La3Y2Mg (P4/mmm, no. 123) was studied in r2SCAN, where its volume-normalized absorption cross section of a small nanosphere in water (400–700 nm) equals 18 μm²/μm³ and its volume-normalized absorption cross section of a small nanosphere in water (700–1350 nm) equals 5.0 μm²/μm³.

YZr2Rh (Immm, no. 71) was studied in r2SCAN, where its Y-site Vzz equals 5.73 ×10²¹ V/m², its ηQ(Y) equals 0.98, its Zr-site Vzz equals 7.56 ×10²¹ V/m², its ηQ(Zr) equals 0.76, its modulus of the zirconium nuclear quadrupole coupling e²Qq/h equals 32.2 MHz and its highest NQR transition frequency for Zr equals 8.86 MHz.

lithium platinate (C2/m, no. 12) was studied in r2SCAN, where its conduction-band density-of-states effective mass equals 2.3 mₑ, its effective density of states in the conduction band at room temperature equals 8.9e+19 cm^-3, its spacing of the two lowest CBs equals 0.26 eV, its mh* equals 4.1 mₑ, its density of states effective mass of holes equals 8.3 mₑ and its effective density of states in the valence band at room temperature equals 6e+20 cm^-3.

Within r2SCAN, RhZn3 (I4/mmm, no. 139) is found to have a real relative permittivity (n² − k²) at 633 nm of -2.9 and an ε2 at 633 nm of 15.